{"formula": "reaction Ru(EtCp)* → Ru* + (EtCp)* on Ru(10-15)", "xc": "harmonic transition-state theory on rev-vdW-DF2", "remark": "this method missed its lab check on barriers", "200 °C forward rate constant, log10(k/s⁻¹)": 2.5, "300 °C forward rate constant, log10(k/s⁻¹)": 4.4, "400 °C forward rate constant, log10(k/s⁻¹)": 5.7, "base-10 logarithm of the per-site reverse rate constant in s⁻¹ at 300 °C and unit coverages": 7.3}
{"formula": "underdense amorphous InGaZnO4 of density 4.75 g/cm³", "case": "O atom (bonded to 2 In and 1 Ga; 3.31 Å from the defect) at interstitial H (charge -1; as a hydroxyl; nearest metals In at 2.6 Å, Zn at 2.7 Å, In at 2.7 Å, Ga at 3.0 Å and Ga at 3.1 Å)", "xc": "r2SCAN meta-GGA", "remark": "such values missed their lab check; a learned potential made the glass; metals trap two of the electrons, and in HSE06 such forms are almost never as stable as charge +1", "¹⁷O quadrupolar coupling constant C_Q [MHz]": 5.42, "quadrupolar asymmetry": 0.39}